DFT results

| Compound | Symmetry | Method | Remark | Mixing energy relative to Ba2SbBr and Ba2BiBr in the R-3m structure [meV/atom] |
|---|---|---|---|---|
| Ba6BiSb2Br3 | C2/m | HSE06 hybrid DFT | doubtful: it includes the strain energy of another functional's geometry | 0.210 |